Simulation summary

1. Ga2AlPSb2 (P3m1): DFT-HSE06 elastic constant C44 33.53 GPa, Poisson's ratio (Hill average) 0.245, Vickers hardness (empirical estimate) 5.679 GPa, longitudinal speed of sound in a polycrystal 4.886 km/s, transverse speed of sound in a polycrystal 2.839 km/s, elastic Debye temperature 315.9 K
2. Mg3Pt6CoNi2 (C2/m): DFT (LDA) density of states within about 0.4 eV of the Fermi level 0.885 states/eV per atom, spin polarisation near the Fermi level -26.61 %, largest spin moment on one atom 1.674 μB
3. rutile GeO2 (P42/mnm), +1.8% shear strain between [001] and [100]: MACE-MPA-0 (machine-learned potential) lowest optical phonon at the zone centre (negative if imaginary) 159.4 cm⁻¹
4. InPbTe (R-3m): rVV10 lowest optical phonon at the zone centre (negative if imaginary) 14.44 cm⁻¹
5. VWNbC3 (Imm2): DFT-PBEsol density of states within about 0.2 eV of the Fermi level 0.499 states/eV per atom, shear modulus (Hill average) 210.7 GPa, Young's modulus (Hill average) 524.4 GPa, Drude plasma energy (mean over directions) 6.762 eV, resistivity times mean free path, ρλ (mean over directions) 6.579 10⁻¹⁶ Ω m², Poisson's ratio (Hill average) 0.245
6. K3RbI4 (Cmmm): PET-MAD-S 1.6+D3(BJ) (machine-learned potential) shear modulus (Hill average) 7.10 GPa, Young's modulus (Hill average) 17.90 GPa, Poisson's ratio (Hill average) 0.261, longitudinal speed of sound in a polycrystal 2.572 km/s, transverse speed of sound in a polycrystal 1.462 km/s, elastic Debye temperature 136.6 K
7. ZnSnCl6 (R-3): DFT-PBEsol (remark: without LO-TO splitting) top optical phonon 302 cm-1
8. BiSO (I4/mmm): DFT (LDA) (remark: doubtful: it includes the strain energy of another functional's geometry) energy of formation -1.01 eV/atom
9. ordered Cs1.5Na0.5Mo0.5W0.5O4 (P3m1): PET-OMAD-S (machine-learned potential) shear modulus (Hill average) 12.00 GPa, Young's modulus (Hill average) 31.03 GPa, highest zone-centre vibration of the computed cell 919.8 cm⁻¹, energy of mixing from Cs3NaMo2O8 and Cs3NaW2O8 in the P-3m1 structure -0.021 meV/atom, Poisson's ratio (Hill average) 0.293, longitudinal speed of sound in a polycrystal 2.896 km/s
10. Pt2Mo-type MoNi2: DFT-HSE06 lowest optical phonon at the zone centre (negative if imaginary) 156.7 cm⁻¹
11. Na2Ga2OSe3 (C2), -1% uniaxial strain along [010]: DFT-r2SCAN (remark: without LO-TO splitting) top optical phonon 622 cm-1
12. HfTaTi2N4 (I4/mmm), on the lattice of HfZrTi2N4: DFT-PBEsol mean distance to the nearest neighbour 2.186 Å, mean distance from the Ta site to its 6 nearest neighbours 2.191 Å
13. WIr2Rh (Cmcm): BEEF-vdW energy of formation -0.32 eV/atom
14. orthorhombic perovskite LaYO3, +2.4% biaxial strain in the (001) plane: DD-r2SCANH calculated band gap 7.31 eV
15. Au2CaSiSe2Te2 (C2): DFT-PBEsol density 7.050 g/cm³, mean distance to the nearest neighbour 2.515 Å, lattice constant a 10.83 Å, lattice constant b 6.716 Å, lattice constant c 7.001 Å, β of the conventional cell 125.9 °
16. wurtzite ZnO (P63mc), +4.5% shear strain between [0001] and [11-20]: r2SCAN-L calculated band gap 0.88 eV; vs expt.: unstrained ZnO (P63mc): band gap 3.44 eV
17. Ca2SrCl6 (P-62m): DFT-r2SCAN calculated band gap 5.26 eV
18. BaAlGa2Si (I4mm): TM density of states within about 0.4 eV of the Fermi level 0.281 states/eV per atom, energy of mixing from BaGa3Si and BaAl3Si in the I4mm structure 5.964 meV/atom
19. PbCdSn2Se4 (C2/m): DFT-r2SCAN energy of formation -0.53 eV/atom
20. LiAlI4 (I-4): DFT-HSE06 (remark: doubtful) mean electron mass 0.51 m_e
21. Cd7S2Se2Te3 (R3m), on the lattice of Hg7S2Se2Te3: DFT-r2SCAN lowest optical phonon at the zone centre (negative if imaginary) 17.61 cm⁻¹
22. Fe2Co (P-3m1), +3% biaxial strain in the (0001) plane, other dimensions held: r2SCAN+rVV10 density of states within about 0.2 eV of the Fermi level 0.382 states/eV per atom, spin polarisation near the Fermi level -32.09 %, largest spin moment on one atom 3.009 μB
23. LaInSe2 (R3m): PET-OMat-S (machine-learned potential) shear modulus (Hill average) 13.02 GPa, Young's modulus (Hill average) 34.26 GPa, elastic constant C11 54.52 GPa, elastic constant C12 22.39 GPa, elastic constant C13 20.54 GPa, elastic constant C33 44.04 GPa
24. In4Ga3N2As5 (R3m): DFT-r2SCAN energy of formation -0.02 eV/atom